Within r2SCAN+rVV10, monoclinic Mg3O5Te [P21] is found to have a volume of 12.3 Å³/atom.

Within r²SCAN, orthorhombic CrV2B5 [Cmcm] is found to have a volume of 7.9 Å³/atom.